Ag1 Ge1 Mg2 (No. 123) was studied in r2SCAN, where its average Bader charge of Mg equals 1.57 e, its average Bader charge of Ag equals -1.54 e and its average Bader charge of Ge equals -1.61 e.
Al1 Ca2 Ga3 Zn4 (No. 115) was studied in r2SCAN, where its average Bader charge of Ca equals 1.39 e, its average Bader charge of Zn equals -0.51 e, its average Bader charge of Ga equals -0.53 e and its average Bader charge of Al equals 0.84 e.